{"compound": "PdGa4Al", "space_group": "I4/mcm", "system": "neutral Ga-on-Al antisite, 24-atom cell", "method": "HSE06 hybrid DFT", "remark": "doubtful", "N(E) within ~0.4 eV of EF [states/eV per atom]": 0.218}
{"compound": "Y3Ni7Ge4", "space_group": "C2/m, monoclinic", "method": "DFT-LDA", "N(E) within ~0.4 eV of EF [states/eV per atom]": 0.705}
{"compound": "orthorhombic ZnSnN2", "space_group": "Pna2_1, orthorhombic", "method": "DFT (PBEsol)", "mean atomic volume [Å³ per atom]": 13.4}
{"compound": "RhPt2Ni5", "space_group": "I4/mmm", "method": "r2SCAN+rVV10", "net magnetization [Bohr magnetons per atom]": 0.72}